Simulation summary

Ti2Nb3VN6 [#8] | DFT (PBEsol) | density of states within about 0.4 eV of the Fermi energy: 0.475 states/eV per atom | highest spin moment of any atom: 0.000 Bohr magnetons
copper | PET-OMat-S (machine-learned potential) | bulk modulus B_0: 145 GPa [experiment: bulk modulus 137.8 GPa]